Calculations on LaRuF₇ [P2₁/c, #14] with r2SCAN+rVV10 yield a formation energy per atom of -3.10 eV per atom.
Calculations on ScIn₄N₅ [P3m1, #156] with r2SCAN yield a formation energy per atom of -0.46 eV per atom.
With r2SCAN+U+rVV10, we obtain for GaSb₃O₆ [Cc, #9] (spin-paired calculation) a formation energy per atom of -1.62 eV per atom.
Calculations on V2MoC3 [P63/mmc] with r2SCAN yield a formation energy per atom of -0.42 eV per atom.